Calculated properties

At the harmonic transition-state theory on optB88-vdW//rev-vdW-DF2 level, the reaction Rh(acac)3* → Rh(CH3C(O)CHC(CH2)O)(acac)2* + H* on Rh(211) precovered with 5.6 Al per nm² (1.78 nm² cell, acac: acetylacetonate) (remark: the same calculation in rev-vdW-DF2 missed its lab check on clean surfaces' barriers; may be too fast, as any rise to the separated fragments isn't counted) shows a 200 °C forward rate constant, log10(k/s⁻¹) of 9.0, a 300 °C forward rate constant, log10(k/s⁻¹) of 9.6, a 400 °C forward rate constant, log10(k/s⁻¹) of 10.1 and a log₁₀ of the surface reaction probability per collision from the gas phase at 300 °C of 0.0.

According to r2SCAN on HSE06 geometries, the point defect Rh_Si in β-Si3N4 (charge -1, spin 1, about C1 symmetry, nucleus: N with 2 Si at 1.66 Å and 1 Rh at 1.99 Å, 1.99 Å from the atom with the most spin) has a quadrupolar coupling constant C_Q for nitrogen-14 of -1.56 MHz and a net spin within the atom's Voronoi cell of 0.139 electrons.

At the DFT (r2SCAN) level, Al on Ge's site next to C on Ge's site in diamond-cubic Ge (Fd-3m) (at the measured lattice, charge -1, C3v symmetry, local vibrational mode: the 2nd highest of 4, 2-fold degenerate) shows a proportion of the vibrational mode's kinetic energy localised on the carbon of the defect of 0.93.

According to DFT (r2SCAN), a Zn atom (neighbours O at 1.92, 1.93, 1.94 and 2.05 Å; nearest metal Ga at 2.97 Å) in a-GaZnO (Ga:Zn = 2:1) (quenched structure 8, no defects) (remark: not checked against measurements; a learned potential made the glass) has an initial-state zinc 1s core-electron binding energy minus its mean value in the film without defects of -0.17 eV.

According to HSE06 ΔSCF on r2SCAN+rVV10 geometries, a C atom (in C2H6N; bonded to 3 H and N; one of 2 alike) of reacted ZrCp(NMe2)3 (split into C9H17FN2Zr (with F from the slab, with no bond to the surface) and C2H6N (on Si)) on (101)-oriented α-cristobalite SiO2 with 4.9 × 10¹⁴ surface F atoms/cm² (coverage = 0.61/nm2) (remark: its lab check passed, but had no case like this; other products may be lower) has a C 1s binding energy (referenced to the vacuum level of the adsorbate-free surface, calibrated to one measured line) of 291.26 eV.

At the r2SCAN+rVV10//rev-vdW-DF2 level, IrCl(CO)3 adsorbed on an IrSi(011) slab (axes b < a < c), Si-terminated and precovered with 19.1 Ir per nm² (supercell area of 1.57 nm²) (remark: the same calculation in rev-vdW-DF2 missed its lab check on clean surfaces; an adsorbed state may be short-lived; it may split as it lands) shows an E_ads (negative if bound) of -3.89 eV.

At the binary-encounter-Bethe (BEB) theory on G0W0 levels//ωB97X-D3(BJ) level, gaseous Ru(chd) (name: (1,3-cyclohexadiene)ruthenium) (remark: not checked against measurements) shows a total EI cross section (8 eV) of 0.787 Å², a total EI cross section (10 eV) of 2.50 Å², a total EI cross section (12 eV) of 4.45 Å², a total EI cross section (15 eV) of 7.84 Å², a total EI cross section (20 eV) of 13.2 Å² and a total EI cross section (30 eV) of 20.2 Å².

At the DFT (r2SCAN) level, the F_O-La_Zr associate in m-ZrO2 (O site (3 × Zr, 2.05–2.16 Å), q = 0) (remark: such values missed their lab check, which had only other elements) shows an initial-state Zr 3d core-level binding energy shift relative to the pristine crystal for an atom 2.7 Å from the defect center of 0.08 eV, an initial-state Zr 3d core-level binding energy shift relative to the pristine crystal for an atom 2.8 Å from the defect center of 0.27 eV and an initial-state Zr 3d core-level binding energy shift relative to the pristine crystal for an atom 3.7 Å from the defect center of -0.17 eV.

According to hybrid DFT (HSE06), the point defect Mo_Mg in cubic ordered Mg0.125Zn0.875Se (#216) (ordered alloy) has a photoluminescence linewidth at 300 K for recombination of a conduction-band electron with the defect in charge state +2 of 0.35 eV.

According to r2SCAN-D4//ωB97X-D3(BJ), the vapor-phase ligand metathesis of SiH2ClCH3 with AlH3 giving SiH3Cl and AlH2(CH3) (remark: not checked against measurements) has an activation enthalpy at 298 K relative to the separated reactants on the singlet surface of 60.8 kJ mol⁻¹.

According to DFT (r2SCAN), iodine diffusing interstitially in hexagonal tantalum nitride TaN (#189) (kick-out ground state (I substituting for N, the N ejected), highest-energy transition state for diffusion along [001], 6 Ta and 8 N neighbours of I, Ta atoms pushed off their sites) has an I vibrational energy ħω (lowest of three modes, frozen host lattice) of 19 meV, an I LVM energy (middle of 3 modes, fixed host) of 29 meV and a highest I vibrational frequency ħω in the rigid-lattice approximation of 33 meV.

At the DFT (r2SCAN) level, an O atom (bonded to 3 Ga and 1 Zn; 3.84 Å from the defect) at an O vacancy (charge +2; the missing O was bonded to 2 Ga and 1 Zn; nearest metals Zn at 1.8 Å, Ga at 2.0 Å, Ga at 2.4 Å, Ga at 3.0 Å and Zn at 3.2 Å) in a-GaZnO (Ga:Zn = 1:1) (remark: not checked against measurements; a learned potential made the glass; without the cell's charged background, about 0.2 eV higher per unit of positive charge; with the core hole its sign may differ) shows an initial-state oxygen 1s core-electron binding energy minus its mean value in the film without defects of 0.49 eV and an initial-state oxygen 1s core-electron binding energy minus that of the same atom without the defect of 0.37 eV.

According to hybrid DFT (HSE06), the Ge_Al-Li_Al associate in aluminum nitride AlN (charge +1, spin 1, about C1 symmetry, nucleus: N with 3 Al at 1.89 to 1.92 Å and 1 Li at 2.17 Å, with the most spin) (remark: the ground state is unsure) has a smallest-magnitude principal value of the ¹⁴N hyperfine tensor of -7.84 MHz, an intermediate-magnitude principal value of the ¹⁴N hyperfine tensor of -8.14 MHz, a largest-magnitude principal value of the ¹⁴N hyperfine tensor of 45.4 MHz and a part of the ¹⁴N hyperfine constant a_iso due to core-electron spin polarization of -17.5 MHz.

At the DD-r2SCAN level, the W_Hf-H_i associate in baddeleyite-type HfO2 (N↑ − N↓ equivalent to 1 μB at q = 0 and 2 μB at q = -1) shows a ΔQ (0/-1) of 3.32 amu^½ Å and a peak atomic displacement for the 0/-1 charge-state pair of 0.27 angstrom.

According to RPBE on r2SCAN geometries, Nb migration by the vacancy mechanism in Ti2AlN (P63/mmc) (on Al's site, paired with a vacancy of Al) (remark: the same calculation in r2SCAN missed its lab check; diffusion in real samples may be far faster) has an activation energy of diffusion with equilibrium vacancies, referenced to bulk Al of 3.78 eV.

According to ωB97M-V//ωB97X-D3(BJ), the vapor-phase ligand metathesis of SnH3Cl with SiH4 giving SnH4 and SiH3Cl (remark: not checked against measurements) has a ΔH_r(T = 298 K) of -4.0 kJ mol⁻¹, a Gibbs free energy change for the reaction at 100 °C and 1 bar of -3.5 kJ mol⁻¹, a Gibbs free energy change for the reaction at 200 °C and 1 bar of -3.4 kJ mol⁻¹, a Gibbs free energy change for the reaction at 300 °C and 1 bar of -3.2 kJ mol⁻¹ and a Gibbs free energy change for the reaction at 400 °C and 1 bar of -3.0 kJ mol⁻¹.

At the ωB97M-V/SMD//B3LYP-D4 level, TS2 of the aqueous Si(OH)2F-OSi(OH)3 + H2O reaction (Si–O cleavage, cluster model of SiO2) (4 further explicit waters, in pure water, associative path; at this point: H transfer) shows a Si–O(leaving group) Wiberg bond index of 0.65, an IAO charge on the central Si atom of 1.92 e and a net atomic charge of the leaving O from IAO population analysis of -1.02 e.

According to r2SCAN+rVV10//rev-vdW-DF2, HI* on Ir(111) at an EtCp precoverage of 1.9 nm⁻² (supercell area of 1.61 nm²) (remark: the same calculation in rev-vdW-DF2 missed its lab check on clean surfaces; an adsorbed state may be short-lived; the clean surface was searched harder than the layer; the clean surface's cell may differ in width; it binds differently on the clean surface) has an adsorption energy relative to that on the clean surface (positive = destabilized) of 0.35 eV.

At the RPBE//rev-vdW-DF2 level, AlH3(N(CH3)3) adsorbed on Al/Ni-terminated NiAl(110) precovered with 1.2 iPr-dad per nm² (1.64 nm² cell, iPr-dad: 1,4-diisopropyl-1,4-diazabutadiene) (remark: the same calculation in rev-vdW-DF2 missed its lab check on clean surfaces; the clean surface's cell may differ in width) shows an adsorption energy relative to that on the clean surface (positive = destabilized) of 0.93 eV.

According to r2SCAN+rVV10, polar orthorhombic (Pca21) Hf0.5Zr0.5O2 (clamped to the polar phase's (101) plane at -3% biaxial strain, in its own lowest orientation, one quasi-random Hf16Zr16O64 cell) (remark: not checked against measurements) has a minimum pseudocubic lattice parameter of 4.889 angstrom, an intermediate-length cell edge in the pseudocubic setting of 5.054 angstrom and a longest pseudocubic lattice constant of 5.251 angstrom.

At the RPBE level, a single Mo adatom at a type-A step edge (square microfacet) of Ti(0001) (remark: the same calculation in r2SCAN+rVV10 missed its lab check on barriers; the adatom is metastable, as it's lower once it enters or rearranges the surface; it may sink or react before it hops) shows a migration barrier along the step bottom, by hopping of 0.561 eV, a step-down diffusion barrier via the hopping mechanism, relative to the upper-edge site of 1.685 eV and an interlayer diffusion barrier by the exchange (push-out) mechanism, from the upper step edge of 0.102 eV.

At the DFT (r2SCAN) level, HfO2 (polar orthorhombic, Pca2_1) with Ca on 3.12% of cation sites and O-site vacancies of which 1.56% of O sites are compensating and 1.56% uncompensated (unstressed, disorder represented by a single Hf31CaO62 quasirandom cell) (remark: not checked against measurements) shows a ⟨ε^S⟩, static relative permittivity of 21.6, a mean high-frequency relative permittivity of 4.81, a static dielectric tensor component ε_11 at fixed strain, with 1 along the long axis a of 19.1, a static relative permittivity ε_r along the b axis at constant strain of 23.1 and an ε_cc(0) at fixed strain, c being the polar axis of 22.6.

According to PBEsol on rescaled r2SCAN geometries, a free-standing 0.6 nm diameter [2-1-10] nanowire of hexagonal intermetallic Al3Ir (#194) (periodic Al6Ir2 cell of 8 atoms, current parallel to the wire, at 300 K) (remark: not checked against measurements) has a ballistic conductance at -0.2 eV relative to the Fermi level of 3.11 G₀, a ballistic conductance at -0.1 eV relative to the Fermi level of 3.04 G₀, a ballistic conductance at +0.1 eV relative to the Fermi level of 3.00 G₀ and a ballistic conductance at +0.2 eV relative to the Fermi level of 3.01 G₀.

According to DD-PBE0 on HSE06 geometries, the point defect La_Zr in ordered Hf0.5Zr0.5O2 (#7) (polar orthorhombic phase, Hf and Zr in alternate (001) planes, charge +1, spin 1, about C1 symmetry, nucleus: Hf with 7 O at 2.02 to 2.27 Å, 8.31 Å from the atom with the most spin) (remark: a lower, rearranged state exists; the defect's images may have set the spin's place; the isotropic part lacks core polarization) has an A_iso(¹⁷⁷Hf) of 7.68 MHz and a ¹⁷⁷Hf anisotropic hyperfine parameter b (A∥ = a + 2b) of 2.54 MHz.

According to LAK on r2SCAN geometries, an O atom (bonded to 2 In and 1 Ga; 2.74 Å from the defect) at an O vacancy with one H 2.1 Å away (charge -1; as H on metal; the missing O was bonded to 3 In and 1 Zn; the metals nearest to the vacant site are In at 1.6 Å, In at 1.8 Å, Zn at 2.4 Å, In at 2.8 Å and In at 3.5 Å) in amorphous In-Ga-Zn-O (In:Ga:Zn = 10:1:1) (remark: such values missed their lab check; a learned potential made the glass; it may ionize in a larger cell; metals trap two of the electrons, and in HSE06 such forms are almost never as stable as charge +1) has a ¹⁷O NMR quadrupolar coupling parameter C_Q of 3.45 MHz.

According to ωB97M-V/SMD//B3LYP-D4, the aqueous cleavage of the Si-H bond of SiH(SiH3)(OH)-H (a cluster model of silicon) by OH⁻ (3 further explicit waters, etchant at 1 mol/L, associative path) (remark: this method missed its lab check; in ωB97M-V/SMD it lies below a neighboring minimum, so is no barrier from that side) has a free energy of the H-transfer transition state TS3 relative to the isolated reactants at 25 °C of 11.9 kJ mol⁻¹.

At the HSE06-D3(BJ)//r2SCAN+rVV10 level, the reaction As2(g) → As2* (adsorption of a growth species) on bare A face of InP(111) reconstructed with 2×2 periodicity (1.80 nm² supercell) (remark: not checked against measurements) shows an E_ads (negative for exothermic adsorption) of -1.85 eV.

According to DFT (r2SCAN), cubic SrTiO3 (Pm-3m) with Sb on 3.7% of the Ti sites (6.2×10²⁰ cm⁻³) (periodic array of neutral dopants, at the undoped r2SCAN lattice) (remark: the same calculation in HSE06 missed its lab check; forms that distort the whole host were lower) has a spin-orbit-induced relative change in m*_opt of the undoped host at equivalent rigid-band electron doping of 2 %.

According to HSE06 on r2SCAN geometries, P on S's site at the S core of the 30° Shockley partial in cubic zinc sulfide ZnS (#216) (Burgers vector 1/6⟨112⟩, line along ⟨110⟩, glide plane (111), core structure: glide set, unreconstructed, one defect per 15.2 Å of line) (remark: the same calculation in r2SCAN missed its lab check in Si; includes the potential of a charged line, which depends on the cell) has a binding energy to the dislocation (positive = attractive) for a mid-gap Fermi level, charge state +1 at the core and -1 in the bulk of 1.17 eV, a segregation energy to the dislocation for charge state +1, sign chosen so that positive means attraction of 3.71 eV and a segregation energy to the dislocation for charge state -1, sign chosen so that positive means attraction of -0.31 eV.

According to r2SCAN+rVV10, OH-terminated a-Ta2O5 with 6.3 HCl/nm² adsorbed (rearranged structure) (1.27 nm² supercell) (remark: a rebuilt layer, which a real surface needn't reach; one patch of a glass that a learned potential made; the starting surface has a lower form) has a mean Bader charge before the modification, lifted surface O bonded to 1 H of the added atoms of -1.25 e and a mean net Bader charge after modification, lifted surface O atoms bonded to 1 added H atoms of -1.18 e.

At the DFT (r2SCAN) level, S diffusion along the coincidence interface of Rh(111) with bcc Ta(110) (matched at 6:5 surface cells, rotated by 19.5°, Ta strained by -0.4% and -2.4%) (remark: this method missed its lab check; an idealized interface; metastable, as the host can rebuild around the defect; the defect probably lies lower away from the interface) shows an energy difference between the S interstitial or interstitialcy and the most stable state of S there of 1.06 eV.

According to DFT (r2SCAN), an O atom (bonded to 2 In and 1 Ga; 2.71 Å from the defect) at an O vacancy with one H 3.6 Å away (charge -1; as H on metal; the missing O was bonded to 2 In and 1 Zn; the metals nearest to the vacant site are Zn at 1.4 Å, Ga at 1.5 Å, In at 2.4 Å, Zn at 2.9 Å and Zn at 3.5 Å) in amorphous InGaZnO4 (cooled at 3 K/ps) (remark: such values missed their lab check; a learned potential made the glass; metals trap two of the electrons, and in HSE06 such forms are almost never as stable as charge +1) has a ¹⁷O NMR quadrupolar coupling parameter C_Q of 5.85 MHz and a quadrupole asymmetry parameter η of 0.30.